Calculated properties

EAM (force field) predicts that Al₁₂AgAu₃ in Im-3m, no. 229 has a shear modulus (Hill average) of 24.37 GPa, a Young's modulus (Hill average) of 67.10 GPa, a highest zone-centre vibration of the computed cell of 265.2 cm⁻¹, an energy of mixing from Al3Ag and Al3Au in the Pm-3m structure of -1.900 meV/atom, a Poisson's ratio (Hill average) of 0.377 and a longitudinal speed of sound in a polycrystal of 4.419 km/s.

r2SCAN+rVV10 gives the (0001) surface of SnO₂ (stannic oxide) in P3₂21, no. 154 (10.4 Å film) a surface energy of 0.96 J/m².

PET-OMat-S (machine-learned potential) gives the neutral point defect Ge_{Si} in Si₄GeC₃ in P-43m, no. 215 (32-atom cell, from the pure elements) a formation energy of 0.80 eV.

MEAM (force field) predicts that PtCu₂ in P2₁/m, no. 11 has a volume of 13.1 Å³ per atom.

revPBE+D3 gives MgCdI₄ in P2₁/m, no. 11 a volume of 40.4 Å³ per atom.

PBE+D4 gives beta-GaAlO₃(001) surface in C2/m, no. 12 (22.4 Å film) (remark: doubtful: it includes the strain energy of another functional's geometry) a surface energy of 2.37 J/m².

PET-OMAD-S (machine-learned potential) gives Cd₄Se₂TeS in Pm, no. 6 an energy of mixing from Cd2SeTe and Cd2SeS in the R3m structure of 9.118 meV/atom.

PET-OMAD-S (machine-learned potential) gives SnSi₂ in I-4m2, no. 119 a formation energy of 0.13 eV per atom.

DFT-LDA gives a 2D sheet of ScSbSe₂Te in R3m, no. 160 (1 layer) (remark: doubtful) an ionization potential of 5.78 eV.

PBE+D3(BJ) predicts that a 2D sheet of TaPbPCl in P3m1, no. 156 (2 layers) has a density of states within about 0.2 eV of the Fermi level of 0.352 states/eV per atom.

MACE-MPA-0 (machine-learned potential) predicts that the neutral point defect Hᵢ in W₂B (ditungsten boride) in I4/mcm, no. 140 (24-atom cell, W-rich) has a formation energy of 0.52 eV.

GGA-PBEsol predicts that Al₂NP(11-20) surface in P3m1, no. 156 (3.5 Å film) has an ionization potential of 5.73 eV.

GGA-PBE gives As substituting for P (site 2 of 3) in a sheet of SiP (1 in 18) a lattice constant a of 3.546 Å, a lattice constant b of 20.60 Å, a height between the outermost atoms of 4.889 Å, a mean distance from the doped site to its 3 nearest neighbours of 2.388 Å and a change in area per atom of 0.438 %.

DFT-LDA gives AlIn3O6 in R3 a shear modulus (Hill average) of 81.87 GPa, a Young's modulus (Hill average) of 215.1 GPa, a highest zone-centre vibration of the computed cell of 646.2 cm⁻¹, an energy of mixing from In2O3 and Al2O3 in the R-3c structure of 39.19 meV/atom, a Poisson's ratio (Hill average) of 0.313 and a longitudinal speed of sound in a polycrystal of 6.612 km/s.

SevenNet-l3i5 (machine-learned potential) predicts that SrCu₂O₃ in Pmmn, no. 59 has a formation energy of -1.33 eV per atom.

GGA-PBEsol predicts that the point defect Cl_{Se} in Zr₂As₃Se in P4mm, no. 99 (1 in 4) has a density of states within about 0.4 eV of the Fermi level of 0.280 states/eV per atom.

r²SCAN gives a 2D sheet of HfSSe in Cm, no. 8 (1 layer) an electron affinity of 5.00 eV.

r2SCAN+SOC gives the point defect Br_{Te} in rock-salt calcium telluride (1 in 16) (remark: doubtful: it includes the strain energy of another functional's geometry) a substitution energy of 0.45 eV.

GGA-PBE predicts that ScInN₂(10-10) surface in R-3m, no. 166 (5.6 Å film) has a work function of 4.59 eV.

In the lab, bulk ZrN (NaCl type, Fm-3m) shows a band gap of 0 eV (a metal, no gap). optB88-vdW gives cubic zirconium mononitride(001) surface (13.7 Å film) a calculated band gap of 0.00 eV.

B3LYP predicts that AlTaN₂O(010) surface in Cc, no. 9 (12.2 Å film) has a calculated band gap of 2.67 eV.

GGA-PBEsol predicts that the neutral point defect Va_{O} (6-fold site) in Sr₂HfSnO₆ in I4/m, no. 87 (30-atom cell) has a mean outward shift of the defect site's first shell of neighbours of -0.103 Å and a largest shift of a host atom of 0.273 Å.

DFT-LDA gives Ni4CuAuIn6 in Immm (remark: doubtful: the average over energy may be far from the value at the Fermi level itself, and can even change the other way) a density of states within about 0.4 eV of the Fermi level of 0.482 states/eV per atom.

PBE+D3(BJ) gives the neutral point defect Alᵢ in InGa₃Al₂As₆ in P3m1, no. 156 (36-atom cell, from the pure elements) (remark: doubtful: it includes the strain energy of another functional's geometry) a formation energy of 2.47 eV.